{"formula": "diamond-cubic germanium", "case": "O_Ge, charge -2, O relaxed off the site, like an interstitial beside a vacancy", "xc": "r2SCAN + T-matrix", "remark": "not checked against measurements; rough, as its electronic state depends on the k-points; rough, as an atom is too loosely held to be harmonic; sensitive to a small gap between the defect's levels", "ν_res for phonon scattering [THz]": 1.1}
{"formula": "wurtzite AlN co-doped with Ca (8.33% of cation sites) and Ge (8.33% of cation sites)", "case": "stress-free, one quasi-random Al40Ca4Ge4N48 cell, single domain", "xc": "DFT (LDA)", "remark": "not checked against measurements", "second-order elastic constant C11 [GPa]": 342, "second-order elastic constant C12 [GPa]": 134, "second-order elastic constant C13 [GPa]": 114, "second-order elastic constant C33 [GPa]": 321, "second-order elastic constant C44 [GPa]": 97}
{"formula": "amorphous In-Ga-Zn oxide (In:Ga:Zn = 1:1:2)", "case": "O atom (neighbours Zn at 1.94 Å (which has 5 O), Zn at 1.99 Å (4 O), Ga at 2.11 Å (6 O), In at 2.15 Å (5 O); 2.35 Å from the defect) with the most spin in its sphere at interstitial H (charge 0; as H on metal; nearest metals Zn at 1.7 Å, Zn at 1.7 Å, Ga at 2.7 Å, Zn at 3.1 Å and In at 3.2 Å)", "xc": "HSE06 on r2SCAN geometries", "remark": "a learned potential made the glass; the structure isn't a minimum in HSE06; this form is never the stable one in HSE06", "s-like net spin within the atom's PAW radius [electrons]": 0.007, "spin-up minus spin-down p occupancy of the atom's PAW sphere [electrons]": 0.186}
{"formula": "monoclinic HfO2", "sg": "P21/c", "case": "Ba on Hf's site, net spin 1 μB at charge -1 and 0 μB at charge -2", "xc": "HSE06 + one-dimensional multiphonon theory", "remark": "one charge is never the lowest (negative U); the host also self-traps holes; from an extrapolated curve; other routes probably dominate; near or past the s-wave limit, so it only shows fast capture; depends on where the coupling is taken; such values missed their lab check badly, and real capture can be far faster", "direct multiphonon hole capture cross-section at 300 K, charge state -2 [cm²]": 6.8e-15, "direct multiphonon hole capture cross-section at 150 K, charge state -2 [cm²]": 1e-14, "direct multiphonon hole capture cross-section at 450 K, charge state -2 [cm²]": 5.5e-15, "direct multiphonon rate coefficient for hole capture at T = 300 K into the defect with initial charge q = -2 [cm³/s]": 4.5e-08, "thermal activation energy of σ_p near 300 K, hole capture by the defect in charge state -2 [eV]": -0.01}
{"formula": "Co_Ni substitution at the Σ3 (112)[1-10] STGB in CsCl-type NiAl", "case": "2.49 solute atoms per nm²", "xc": "PBEsol + Landauer transport", "remark": "the same calculation in r2SCAN missed its lab check on pure metals' clean boundaries; the solute hardly binds there; the solute's site lies off the boundary plane; what a magnetic solute adds depends strongly on the functional; the functionals differ on the solute's moment; may not be converged; its magnetic state is unsure", "Δγ_GB (specific resistance change from the clean GB) [fΩ m²]": 0.074, "RA [fΩ m²]": 0.355, "⟨R⟩, average electron reflection probability [%]": 27.1, "Landauer conductance per unit cross-sectional area [×10¹⁵ S/m²]": 0.7652}
{"formula": "gas-phase HfO(OH)⁺ production via e⁻ + HfO(OH)2 → HfO(OH)⁺ + OH + 2e⁻", "xc": "CCSD(T)//ωB97X-D3(BJ)", "remark": "not checked against measurements", "thermochemical threshold E_th(0 K) [eV]": 12.41}
{"formula": "HfSi", "sg": "Pnma", "case": "(011) surface, outer planes as cut: Si2/Si2/Hf2/Hf2 at depths of 0.0/0.7/1.5/2.2 Å, axes: 6.9 × 3.8 × 5.2 Å", "xc": "optB88-vdW//rev-vdW-DF2", "remark": "not checked against measurements", "surface formation energy (at mid-range chemical potentials) [J/m^2]": 2.0}
{"formula": "a shorted capacitor of wurtzite Al0.67Sc0.33N (0001) between Pt(111) electrodes", "case": "16 cation planes thick, ordered alloy with zigzag chains of the rarer cation, fcc Pt strained to fit the film, abrupt single-domain model", "xc": "HSE06 band edges on the r2SCAN+rVV10 line-up", "remark": "this method missed its lab check", "electron injection barrier at the electrode from which the polarization points away [eV]": 2.20, "Schottky barrier for electrons Φ_Bn (P toward the contact) [eV]": 2.53, "depth of the valence-band maximum below the electrode Fermi level (P away from the interface) [eV]": 2.02, "hole SBH at the interface on the head side of the polarization vector [eV]": 1.70}
{"formula": "substitutional Pd on the W site in freestanding 2H-WSe2 monolayer", "xc": "DFT-HSE06", "remark": "a hybrid suits the metal reservoir poorly; not checked against measurements", "formation energy of the neutral defect referenced to fcc Pd and bcc W [eV]": 3.74}
{"formula": "the gas-phase dissociative ionization e⁻ + GeHEt2 → GeEt2 + H⁺ + 2 e⁻", "xc": "PBE0-D3(BJ)//ωB97X-D3(BJ)", "remark": "not checked against measurements", "thermochemical threshold E_th(0 K) [eV]": 15.97}
{"formula": "reaction IrCp(CO)2(g) + 5 HCOOH(g) → Ir(s) + 12 CO(g) + 15/2 H2(g)", "xc": "r2SCAN+rVV10//rev-vdW-DF2", "remark": "this method missed its lab check, putting depositions too far uphill", "ZPE-uncorrected reaction energy (electronic energies only) [eV]": 13.96, "reaction free energy at 200 °C with each gas at 1 bar [eV]": 2.90, "reaction free energy at 300 °C with each gas at 1 bar [eV]": 1.03, "reaction free energy at 400 °C with each gas at 1 bar [eV]": -0.85}
{"formula": "niobium tin carbide MAX phase", "xc": "DFT-HSE06", "remark": "not checked against measurements", "Sharvin conductance per unit area through the (0001) plane [×10¹⁵ S/m²]": 0.456, "Sharvin conductance per unit area through the (10-10) plane [×10¹⁵ S/m²]": 0.705, "Sharvin conductance per unit area through the (11-20) plane [×10¹⁵ S/m²]": 0.692, "Sharvin conductance per unit area through the (10-11) plane [×10¹⁵ S/m²]": 0.698, "ballistic conductance per area, mean over all planes [×10¹⁵ S/m²]": 0.635}
{"formula": "transition state 3 for aqueous-phase rupture of the Si–N bond by HF in a SiF3-NHSi(OH)3 cluster representing silicon nitride", "case": "3 further explicit waters, etchant at 1 mol/L, associative path; at this point: Si-O forms", "xc": "ωB97M-V/SMD//B3LYP-D4", "Wiberg bond order (WBO) of the silicon–nitrogen bond to the leaving group": 0.46, "q_IAO(central Si) [e]": 2.05, "q_IAO(leaving N) [e]": -0.97, "forming-bond Si–O Wiberg index": 0.06}
{"formula": "a-InGaZnO (In:Ga:Zn = 4:1:1)", "case": "In atom (bonded to 5 O; 2.61 Å from the defect) at an O vacancy holding two H (charge +2; as one H on metal and a hydroxyl; the missing O was bonded to 3 In and 1 Ga; nearest metals In at 2.2 Å, In at 2.2 Å, In at 2.3 Å, Ga at 2.4 Å and In at 3.1 Å)", "xc": "DFT-r2SCAN", "remark": "such values missed their lab check, which had only other elements; a learned potential made the glass", "C_Q(¹¹⁵In) [MHz]": 64, "electric-field-gradient (EFG) asymmetry η": 0.52}
{"formula": "C on S's site in free-standing monolayer SnS (puckered)", "xc": "rev-vdW-DF2", "remark": "a further charge may be stable", "q at E_F = E_VBM + E_g/2 [e]": 0.00}
{"formula": "process TaFCl3(g) + e⁻ → TaCl3(g) + F⁺(g) + 2e⁻", "xc": "B2GP-PLYP-D3(BJ)//ωB97X-D3(BJ)", "remark": "not checked against measurements; a ground state's spin is unsure", "thermochemical threshold E_th(0 K) [eV]": 23.23}
{"formula": "h-BN", "sg": "P63/mmc", "case": "Ta on B's site", "xc": "r2SCAN+rVV10", "remark": "the spin is unsure", "m_loc(Ta), q = 0, PAW-sphere projection [μ_B]": 0.98, "m_loc(Ta), q = -1, PAW-sphere projection [μ_B]": 0.47}
{"formula": "wurtzite gallium nitride", "case": "F_N, charge 0, atom: F with 3 Ga at 1.92 to 2.26 Å, part of the defect", "xc": "r2SCAN ΔSCF", "remark": "such values missed their lab check, which had only other elements", "F 1s XPS chemical shift vs. F on the N site (q = +2) [eV]": -1.80, "initial-state contribution to the F 1s core-level shift relative to substitutional F on the N site in charge state +2 [eV]": -2.03, "final-state component of the F 1s CLS (vs. F_N with q = +2) [eV]": 0.23}
{"formula": "AlMe3 adsorbed on Si0.5Ge0.5(100), with OH on each dimer's Si and H on its Ge, on alternate sides of the row", "case": "coverage 0.82 per nm², intact", "xc": "rev-vdW-DF2//r2SCAN+rVV10", "remark": "not checked against measurements; one random arrangement of the alloy; counts from the monomer, though the vapour can be largely dimers; at best metastable, as a reacted form is lower in r2SCAN+rVV10", "E_slab+ads − E_slab − E_ads,free [eV]": -1.24}
{"formula": "a-InGaZnO (In:Ga:Zn = 2:1:2)", "case": "O atom (bonded to 1 In, 1 Ga and 1 Zn; 1.74 Å from the defect) at interstitial H (charge +1; as a hydroxyl; nearest metals Ga at 2.4 Å, In at 2.4 Å, In at 2.7 Å, Zn at 2.8 Å and Zn at 3.0 Å)", "xc": "LAK on r2SCAN geometries", "remark": "such values missed their lab check; a learned potential made the glass", "¹⁷O C_Q [MHz]": -4.07}
{"formula": "Nb (niobium)", "sg": "Im-3m, #229", "case": "O_i migration", "xc": "r2SCAN+rVV10 + harmonic transition-state theory on rescaled r2SCAN geometries and vibrations", "remark": "the same calculation in r2SCAN missed its lab check on diffusivities", "log10 of the diffusion coefficient in m²/s at 100 °C": -22.5, "log10 of the diffusion coefficient in m²/s at 400 °C": -15.5, "log10 of the diffusion coefficient in m²/s at 800 °C": -12.3, "effective activation energy of diffusivity, −k_B d(ln D)/d(1/T), at 400 °C [eV]": 1.17, "log10 of the diffusion pre-exponential factor D_0 (m²/s) at 400 °C": -6.8}
{"formula": "gaseous CoCl2(OH)⁺", "case": "rearranged, cation of: dichloro(hydroxo)cobalt", "xc": "ωB97M-V//ωB97X-D3(BJ)", "spin multiplicity of the lowest electronic state": 4}
{"formula": "the gas-phase dissociative ionization e⁻ + SiEtCl → SiCl + C2H5⁺ + 2 e⁻", "xc": "ωB97M-V//ωB97X-D3(BJ)", "remark": "not checked against measurements", "thermochemical threshold E_th(0 K) [eV]": 11.01}
{"formula": "a-SiO2 (4.1 OH/nm²)", "case": "reaction WF6 → WF5* + F* at a full inhibitor layer of acetic acid (bound by AcOH + OH* → C2H3O2* + H2O; 3.4 per nm²), less one molecule per cell,, 1.45 nm² cell", "xc": "r2SCAN+rVV10", "remark": "one patch of a glass that a learned potential made; the slab has a lower form", "d(W–O) of the reacting pair at the TS [Å]": 1.93, "d(F–Si) of the reacting pair at the TS [Å]": 1.66, "d(W–F) of the reacting pair at the TS [Å]": 2.53, "d(O–Si) of the reacting pair at the TS [Å]": 2.26}